DFT results

At the the Wannier-Mott model (on r²SCAN's masses and permittivity) level, Tl2MgSnSe4 (space group I-42m) shows a Wannier-Mott exciton binding energy of 0.046 eV and a Wannier exciton Bohr radius a_X of 19.7 Å.